According to PET-MAD-S 1.6 (machine-learned potential), Ti2NbGe (P21/m, monoclinic) has a polycrystalline transverse sound velocity of 2.683 km/s and an elastic Debye temperature θ_D of 353.7 K.
According to GGA-PBEsol, Fe2Pt3Ni (P4/mmm, tetragonal) has a polycrystalline transverse sound velocity of 2.592 km/s and an elastic Debye temperature θ_D of 364.7 K.
According to GGA-PBEsol, ScCoNiGe2 (I-4m2, tetragonal) has a polycrystalline transverse sound velocity of 2.812 km/s and an elastic Debye temperature θ_D of 384.6 K.
At the PET-OMat-S (machine-learned potential) level, PtCd3Ag (Cm, monoclinic) shows a polycrystalline transverse sound velocity of 1.294 km/s and an elastic Debye temperature θ_D of 163.1 K.
According to EAM (force field), MgPt4NiPd3 (Fmm2) has a polycrystalline transverse sound velocity of 1.923 km/s and an elastic Debye temperature θ_D of 262.8 K.
According to PET-MAD-S 1.6 (machine-learned potential), Rh8InGaAl6 (I4/mmm) has a polycrystalline transverse sound velocity of 3.241 km/s and an elastic Debye temperature θ_D of 449.1 K.
At the MACE-MPA-0 (machine-learned potential) level, Sc8Cd3Ag (C2/m, monoclinic) shows a polycrystalline transverse sound velocity of 2.380 km/s and an elastic Debye temperature θ_D of 276.8 K.
At the PET-OMat-S (machine-learned potential) level, Ag2CdHg3Al2S8 (C2, monoclinic) shows a polycrystalline transverse sound velocity of 1.540 km/s and an elastic Debye temperature θ_D of 178.3 K.